formula, symmetry, case, functional, remark, electron affinity χ [eV]
LaB2O4Cl, P-1, "(010) surface, ending in Cl over La, O and O, from the bulk band edges", r²SCAN, -, 2.8
Ag1 Au1 S4 Y2(0001) surface, "P-6m2, #187", "top layer a half layer of Ag, then S, from the bulk band edges", r2SCAN+rVV10, -, 3.1
Cr1 Hg1 O6 Pb2(011) surface, "P-1, #2", "top layer Pb (out of PbO), then O (out of PbO) and Hg, from the bulk band edges", HSE06, -, 2.9
cubic magnesium dioxide(100) surface, -, "top layer O, then Mg, from the bulk band edges", HSE06, -, 0.7
B2 O6 Sr1 V1(100) surface, "P-1, #2", "top layer a half layer of O, then B, O, a half layer of O and SrV, from the bulk band edges", HSE06, -, 4.3
lanthanum zinc pentaborate (LaZnB5O10), "P2_1/c, #14", "(10-1) surface, top layer O, then B (out of BO2), 2 O (out of BO2) and O, from the bulk band edges", r²SCAN, -, 2.1
K2AgTaS4, Fddd, "(011) surface, ending in K over S, from the bulk band edges", r2SCAN+rVV10, -, 1.8
Ba1 Bi2 F8(110) surface, "C2/m, #12", "top layer F, then BiF, from the bulk band edges", r²SCAN, -, 2.2
hexagonal GeSb4Te7, P-3m1, "(0001) surface, ending in Te over Sb, Te and Sb, from the bulk band edges", r2SCAN+rVV10, -, 4.3
C10H8O6Zn(11-1) surface, "C2/c, #15", "top layer O (out of CO), then a half layer of H, a half layer of H, H, H, C (out of CO) and C, from the bulk band edges", r2SCAN+rVV10, -, 3.8
Na2 O4 Os1(21-30) surface, "P-62m, #189", "top layer O, then Na (out of NaOs), O, O (out of NaO2), NaOs and O, from the bulk band edges", HSE06, -, 4.2
strontium calcium orthosilicate (SrCaSiO4), "P2_1/m, #11", "(10-1) surface, top layer Ca, then O, from the bulk band edges", r²SCAN, -, -0.9
Li1 S2 Sb1(13-44) surface, "R-3, #148", "top layer 0.333333 Li (out of Li1 S2 Sb1), then Li0.666667SbS2 (out of Li1 S2 Sb1) and Li1 S2 Sb1, from the bulk band edges", HSE06, -, 3.6
ordered BaTe0.5Se0.5(10-11) surface, "R-3m, #166", "top layer a half layer of Se, then Ba, from the bulk band edges", r2SCAN+rVV10, -, 3.0
Al4 Ge1 O8(20-1) surface, "C2/m, #12", "top layer O, then Al, from the bulk band edges", HSE06, -, 4.3
gadolinium orthoaluminate (GdAlO3), "Imma, #74", "(121) surface, top layer 2 O, then O, from the bulk band edges", r²SCAN, -, 2.5
Ba5 Nb4 O15(01-11) surface, "P-3m1, #164", "top layer Ba, then O, from the bulk band edges", HSE06, -, 1.4
Ba4 O6 Zr1(01-12) surface, "R-3c, #167", "top layer a half layer of Ba, then O, from the bulk band edges", r²SCAN, -, -0.9
wurtz-stannite AgCd2GaS4(110) surface, -, "top layer Ag, then S, from the bulk band edges", r²SCAN, -, 4.5
SnC2O4, C2/c, "(11-1) surface, ending in SnO over O, from the bulk band edges", r2SCAN+rVV10, -, 3.3
Ba2 O3 Pd1(110) surface, "Immm, #71", "top layer O, then Ba2PdO2, from the bulk band edges", HSE06, -, 3.7
Al7 B1 N8(010) surface, "Cm, #8", "top layer Al3BN4, then N, from the bulk band edges", r²SCAN, -, 1.9
N2 Sr1 Zn2(10-11) surface, "P-3m1, #164", "top layer Zn, then N, from the bulk band edges", r²SCAN, -, 2.1
Pr1 S6 Y3(30-1) surface, "P2_1/m, #11", "top layer S, then 2 S, from the bulk band edges", HSE06, 4f levels left out, 4.8